At the r2SCAN level, Ni4NbZr4P4 in I4/m, No. 87 shows an A({001})/A_total from the Wulff construction of 3.8 %. According to r2SCAN+rVV10, SnSi3 in P-4m2, No. 115 has an A({001})/A_total from the Wulff construction of 0.0 %. According to r2SCAN+rVV10, vysotskite (PdS) has an A({001})/A_total from the Wulff construction of 0.0 %. At the r2SCAN level, Nb3Sb in I-42m, No. 121 shows an A({001})/A_total from the Wulff construction of 3.5 %.